Relaxed structures from a DFT study of these cases:
- the reaction In* + CH3OH(g) → In(OCH3)* + H* (on O) at a top In atom (originally bonded to 5 O) on bare bixbyite In2O3(111)
- a top In atom (originally bonded to 5 O) carrying 1 OCH3 (the surface has 1 H on its O atoms) on bare bixbyite In2O3(111)

They can include metastable forms and reference structures, such as a clean host or a free molecule. Learned potentials proposed many of the starting structures, and made any amorphous part.

A slab (CH4In48O73), relaxed in r2SCAN+rVV10 with the first 40 atoms held:
126
Lattice="14.3236 0 0 -7.1618 12.4046 0 0 0 27.5" pbc="T T F"
O -0.072 6.263 6
O 1.769 9.211 6
O -1.705 9.331 6
O 3.417 6.011 6.369
O -3.668 6.436 6.37
O 0.243 12.359 6.369
O 10.505 0.03 6.508
O 8.788 2.981 6.468
O 1.933 3.287 6.508
O 5.347 3.3 6.468
O 7.343 6.12 6.468
O 9.039 9.083 6.508
In -0.003 8.268 6.784
In 6.966 1.944 6.857
In 9.152 5.06 6.857
In 5.36 5.396 6.857
In -1.804 5.543 6.966
In 3.259 8.071 6.965
In -1.463 11.191 6.966
In 10.611 2.016 7.104
In 3.6 2.203 7.105
In 1.517 5.307 7.093
In 7.267 8.181 7.105
In -3.327 8.433 7.094
In 1.802 11.065 7.093
In 0.326 2.225 7.333
In -5.4 11.005 7.333
In 5.066 11.575 7.333
O 1.904 0.682 7.372
O 12.775 1.308 7.37
O 6.798 10.41 7.373
O 5.116 0.781 7.595
O 11.085 4.04 7.595
O 5.277 7.579 7.595
O -0.346 4.232 7.854
O 3.665 9.989 7.854
O -3.326 10.585 7.854
O 1.596 7.308 8.069
O -1.633 7.364 8.07
O 0.03 10.133 8.069
O 7.25 2.183 8.94
O 5.46 5.053 8.956
O 8.813 5.158 8.956
O 10.525 1.812 9.232
O 3.492 2.369 9.225
O 7.474 8.205 9.242
O 1.924 4.864 9.344
O -3.923 8.298 9.369
O 1.983 11.643 9.367
O 0.311 1.986 9.479
O -5.596 11.175 9.487
O 5.282 11.68 9.471
In 5.368 1.275 9.735
In 12.583 1.361 9.827
In 10.534 3.992 9.752
In 5.562 7.116 9.796
In 6.854 10.22 9.838
In 2.048 0.87 9.894
In 7.182 4.131 9.95
In -0.003 4.142 9.971
In -3.592 10.335 9.964
In 3.58 10.337 9.976
In 3.802 4.275 10.142
In 1.745 6.902 10.131
In -2.059 7.442 10.115
In 0.311 10.445 10.11
In 8.727 1.141 10.184
In 8.956 6.983 10.194
O -0.334 6.279 10.468
O 1.879 9.006 10.471
O -1.576 9.538 10.482
O -1.939 3.399 10.575
O 5.179 9.034 10.593
O -3.247 12.377 10.597
O 6.835 0.049 10.704
O 10.832 5.889 10.718
O 3.779 6.409 10.791
O 5.604 3.063 10.952
O 8.879 3.213 10.985
O 7.095 6.062 10.985
O 12.748 0.969 11.884
O 7.13 10.566 11.888
O 1.752 1.062 11.99
O 0.304 4.063 12.083
O -3.853 10.077 12.091
O 3.491 10.68 12.106
O 3.348 3.989 12.179
O 9.046 0.691 12.348
O 9.175 7.492 12.357
O 1.487 6.984 12.497
In -0.361 6.049 12.616
O -1.936 7.593 12.589
In 2.097 9.078 12.609
In -1.768 9.669 12.611
O 0.351 10.26 12.603
In 7.066 0.069 12.824
In -1.534 2.975 12.849
In 10.688 6.07 12.845
In -3.859 12.204 12.792
In 5.326 9.58 12.872
In 11.074 0.192 12.982
In 5.246 3.266 13.016
In 3.506 6.086 13.008
In 8.598 9.486 12.985
In 8.96 2.871 13.083
In 7.308 6.333 13.085
In 0.013 0.042 13.17
In 1.765 2.956 13.175
O -1.972 4.987 13.448
O 3.785 8.172 13.432
O -1.91 11.622 13.423
O 6.967 2.126 13.502
O 8.936 4.966 13.477
O 5.501 5.294 13.49
O 10.899 2.25 13.578
O 6.906 8.327 13.6
O 3.749 1.837 13.877
O -5.451 11.364 13.95
O 5.404 11.462 13.946
O 0.045 2.032 13.988
O 2.345 4.76 14.38
C 3.924 1.583 15.288
H 2.055 4.983 15.269
H 4.887 1.1 15.463
H 3.125 0.926 15.641
H 3.88 2.525 15.842

A slab (CH4In48O73), relaxed in r2SCAN+rVV10 with the first 40 atoms held:
126
Lattice="14.3236 0 0 -7.1618 12.4046 0 0 0 27.5" pbc="T T F"
O -0.072 6.263 6
O 1.769 9.211 6
O -1.705 9.331 6
O 3.417 6.011 6.369
O -3.668 6.436 6.37
O 0.243 12.359 6.369
O 10.505 0.03 6.508
O 8.788 2.981 6.468
O 1.933 3.287 6.508
O 5.347 3.3 6.468
O 7.343 6.12 6.468
O 9.039 9.083 6.508
In -0.003 8.268 6.784
In 6.966 1.944 6.857
In 9.152 5.06 6.857
In 5.36 5.396 6.857
In -1.804 5.543 6.966
In 3.259 8.071 6.965
In -1.463 11.191 6.966
In 10.611 2.016 7.104
In 3.6 2.203 7.105
In 1.517 5.307 7.093
In 7.267 8.181 7.105
In -3.327 8.433 7.094
In 1.802 11.065 7.093
In 0.326 2.225 7.333
In -5.4 11.005 7.333
In 5.066 11.575 7.333
O 1.904 0.682 7.372
O 12.775 1.308 7.37
O 6.798 10.41 7.373
O 5.116 0.781 7.595
O 11.085 4.04 7.595
O 5.277 7.579 7.595
O -0.346 4.232 7.854
O 3.665 9.989 7.854
O -3.326 10.585 7.854
O 1.596 7.308 8.069
O -1.633 7.364 8.07
O 0.03 10.133 8.069
O 5.42 5.027 8.945
O 7.211 2.194 8.961
O 8.796 5.135 8.95
O 10.521 1.825 9.242
O 3.477 2.375 9.232
O 7.469 8.198 9.226
O -3.915 8.29 9.315
O 1.925 4.854 9.376
O 1.982 11.642 9.382
O 0.311 1.987 9.479
O -5.6 11.152 9.477
O 5.301 11.669 9.482
In 5.354 1.272 9.741
In 2.048 0.83 9.81
In 12.579 1.353 9.841
In 10.535 4.021 9.788
In 5.585 7.118 9.755
In 6.877 10.2 9.906
In -0.021 4.145 9.965
In 7.145 4.126 9.958
In -3.594 10.306 9.96
In 3.592 10.337 9.984
In 1.727 6.91 10.116
In 8.962 6.959 10.13
In -2.065 7.437 10.127
In 0.302 10.453 10.114
In 8.728 1.15 10.198
In 3.782 4.269 10.179
O -0.303 6.275 10.459
O 1.873 8.996 10.498
O -1.574 9.56 10.475
O -1.934 3.393 10.584
O 5.181 9.019 10.61
O -3.253 12.367 10.568
O 6.837 0.071 10.715
O 3.78 6.422 10.733
O 10.841 5.903 10.757
O 5.49 3.091 10.995
O 8.851 3.218 10.987
O 7.006 6.015 10.967
O 1.732 0.979 11.903
O 12.745 0.977 11.901
O 7.191 10.505 11.958
O 0.304 4.067 12.094
O 9.034 7.506 12.131
O -3.845 10.07 12.071
O 3.5 10.696 12.105
O 9.041 0.719 12.37
O 3.255 4.139 12.403
O -1.862 7.62 12.462
In -0.373 6.068 12.603
O 1.54 6.947 12.597
In 2.091 9.116 12.627
In -1.787 9.678 12.628
O 0.346 10.276 12.623
In 7.067 0.093 12.834
In -3.866 12.149 12.753
In -1.571 3.017 12.862
In 3.67 6.263 12.854
In 5.395 9.6 12.897
In 11.067 0.205 12.989
In 1.721 2.785 12.975
In 10.655 6.336 12.996
In 7.34 6.37 13.046
In 8.973 2.941 13.09
In 5.244 3.299 13.069
In 8.739 9.367 13.198
In 7.17 12.382 13.172
O -2 5.048 13.427
O 3.808 8.251 13.449
O -1.91 11.65 13.416
O 6.964 2.169 13.503
O 8.938 5.022 13.484
O 5.492 5.339 13.508
O 10.894 2.265 13.595
O 6.907 8.311 13.692
O 3.698 1.855 13.837
O 0.06 2.014 13.954
O -5.424 11.386 13.974
O 5.391 11.475 13.97
O -4.084 8.084 14.343
C 3.808 1.536 15.245
H -4.11 8.009 15.301
H 4.75 1.018 15.429
H 2.979 0.885 15.534
H 3.772 2.45 15.845
